Calculated properties

Q: What does HISS give for O_i close to the Si(001)–SiO2 boundary (7.0 Å into the Si from interface 1, bonded to 2 Si at charge 0) (remark: one site in one model; shallow levels aren't counted)?
A: The stable charge state throughout the Si band gap is 0.00 e.